Computed values

r²SCAN with HSE06 band edges gives Hf2Si in contact with 3C-SiC(100) (remark: this method failed its lab check) a barrier height ΦBn of 0.59 eV and a barrier height ΦBp of 1.63 eV.

r²SCAN+rVV10 with HSE06 band edges gives a hexagonal Zr(10-10) contact to orthorhombic Zn2SnO4(101) [spinel (111)] (remark: this method failed a lab check: a barrier's change between two metals on one substrate) a barrier height ΦBn of -0.50 eV and a barrier height ΦBp of 3.31 eV.